Formula, System, Functional, Remark, Core-level Hf 4f7/2 binding-energy shift (relative to the substrate's own line) [eV]
fluorinated monoclinic HfO2(-111) surface (18.3 F/nm²), "surface Hf atom (bonded to 3 O, 4 F and H; 2.2 Å below the adsorbate-free surface's top heavy atom) beside intact adsorbed trisilylamine, at a coverage of 0.76/nm²", PBEsol ΔSCF on r2SCAN+rVV10 geometries, "its lab check passed, but had no case like this; the surface is metastable, as it has a lower form; a bond of the surface opens; less sure, as electrons probably drifted into a level that the hole pulls down; less sure for a transition metal in a compound", 0.75